Calculated properties

formula & space group & functional & lowest q = 0 optical phonon frequency ν_opt (minus sign if imaginary) [cm⁻¹] \\
\hline
BaPbZr2O6 & Pmm2, #25 & DFT (PBEsol) & 43.35 \\
MgZrTa2O8 & P2, #3 & MACE-MPA-0 (machine-learned potential) & 88.70 \\
Cu6CTe & P-6m2, #187 & PET-OMat-S (machine-learned potential) & -291.9 \\
TiSiO4 & Cmmm, #65 & DFT (PBEsol) & 85.96 \\